Calculated properties

CH₃CH adsorbate on the Al/Ru-terminated RuAl(110) facet by rev-vdW-DF2 (remark: this method missed its lab check; some starts fell apart, so it may be short-lived) -> formation energy (against CH4(g) and H2(g)) 1.14 eV
CHCHCCHCH adsorbed on the Rh(100) surface by RPBE//rev-vdW-DF2 (remark: the same calculation in rev-vdW-DF2 missed its lab check) -> formation energy (against CH4(g) and H2(g)) 5.75 eV
OC(O)CFO adsorbed on the Ir(100) surface by RPBE//rev-vdW-DF2 (remark: the same calculation in rev-vdW-DF2 missed its lab check) -> formation energy (against H2O(g), CH4(g), HF(g) and H2(g)) 4.92 eV
CH₂OH adsorbed on Mo(321) already carrying 3.0 (CH₃)₃CN adsorbates per square nanometre, slab cell with a surface area of 1.67 nm² by RPBE//rev-vdW-DF2 (remark: the same calculation in rev-vdW-DF2 missed its lab check on clean surfaces; the layer has a lower arrangement that the search missed; the search may have missed a lower arrangement of the layer) -> formation energy (against CH4(g), H2O(g) and H2(g)) 1.41 eV
In in place of Al close to the boundary between an amorphous Al₂O₃ film and the underlying bixbyite-structure In₂O₃(001), 1.7 Å into the amorphous Al2O3 from interface 1, at a site bonded to 4 O, Fermi level at the VBM of bixbyite In2O3, against tetragonal In and fcc Al by HSE06 hybrid DFT (remark: one site in one model; not converged with the cell's size; a hybrid's energy for a metal is a doubtful reference; not checked against measurements) -> formation energy (charge 0) 3.62 eV
Hf(CH3O)(MeCp)2(NH2) adsorbed on Hf/N-terminated HfN(100) by rev-vdW-DF2 (remark: this method missed its lab check) -> formation energy (against Hf(s), CH4(g), H2O(g), NH3(g) and H2(g)) 7.23 eV
atomic H adsorbed on Co/Si-terminated CoSi(100) precovered with 2.6 acac per nm², 1.56 nm² cell, acac: acetylacetonate by rev-vdW-DF2 (remark: this method missed its lab check on clean surfaces) -> formation energy (against H2(g)) -0.17 eV
NH2 adsorbed on Ru(0001) precovered with 3.1 Me-amd per nm², 1.59 nm² cell, Me-amd: N,N'-dimethylacetamidinate by optB88-vdW//rev-vdW-DF2 (remark: the same calculation in rev-vdW-DF2 missed its lab check on clean surfaces) -> formation energy (against NH3(g) and H2(g)) -0.47 eV
interstitial O in the SiO₂/Si(111) interface region, 5.6 Å deep into amorphous SiO₂ (interface 2), Q = 0 bonded to 2 Si, Q = -2 bonded to 2 Si, Fermi level at the Si valence band maximum, with respect to O₂ molecules by HSE06 hybrid DFT (remark: one site in one model; the defect moves or rebonds away from this site; not checked against measurements) -> formation energy (charge 0) 1.46 eV, formation energy (charge -1) 1.73 eV
single-atom C adsorbate on the mixed Si+Ti termination of Ti₅Si₃(0001) by RPBE//rev-vdW-DF2 (remark: the same calculation in rev-vdW-DF2 missed its lab check; the program warned about an electronic state; an adsorbed atom has sunk below the surface) -> formation energy (against CH4(g) and H2(g)) -0.78 eV
O_i point defect near the interface of a-Al₂O₃ on a-In₃GaZn₂O₈, 1.5 Å into a-Al₂O₃ from interface 2, q = +2: 2 O neighbors, q = -2: 2 Al + 1 Ga neighbors, EF = E_VBM(a-In₃GaZn₂O₈), O₂ molecule reference by HISS (remark: one site in one model; its depth differs with its charge; not checked against measurements) -> formation energy (charge +1) -0.42 eV
an O vacancy near the interface of SiO2 on Si0.5Ge0.5(001) strained to Si, 4.2 Å into the amorphous SiO2 from interface 1, at a site bonded to 2 Si, Fermi level at the VBM of Si0.5Ge0.5, against O2 molecules by r2SCAN meta-GGA (remark: one site in one model; not checked against measurements) -> formation energy (charge 0) 5.52 eV
Al(CH3CH(CH2)CH3)3Cl adsorbed on Al-terminated Ni2Al3(10-11) by optB88-vdW//rev-vdW-DF2 (remark: the same calculation in rev-vdW-DF2 missed its lab check) -> formation energy (against Al(s), CH4(g), HCl(g) and H2(g)) 3.96 eV
atomic H adsorbate on the Al termination of Al₃Ti(110) after preadsorption of N(CH₃)₂ to a surface density of 3.6 per nm², slab cell with a surface area of 1.4 nm² by RPBE//rev-vdW-DF2 (remark: the same calculation in rev-vdW-DF2 missed its lab check on clean surfaces) -> formation energy (against H2(g)) -0.21 eV, change in adsorption energy from the clean surface (positive if weaker) -0.22 eV
substitutional Si on the C site near the SiO₂/4H-SiC(11̄00) interface, 5.6 Å into the 4H-SiC from interface 2, at a site bonded to 4 Si, Fermi level at the VBM of 4H-SiC, against Si and graphite by r2SCAN meta-GGA (remark: one site in one model; not checked against measurements) -> formation energy (charge +2) 4.47 eV, formation energy (charge +1) 4.22 eV, formation energy (charge 0) 4.35 eV
interstitial O near the interface of Al2SiO5 on GaN(0001), 0.4 Å into the amorphous Al2SiO5 from interface 2, the N face, (000-1), of GaN against Al2SiO5, bonded to 1 H + 1 N at charge 0, bonded to 2 Al at charge -2, Fermi level at the VBM of GaN, against O2 molecules by HSE06 hybrid DFT (remark: one site in one model; includes a wider rearrangement of the stack; the defect moves or rebonds away from this site; not checked against measurements) -> formation energy (charge -1) 1.10 eV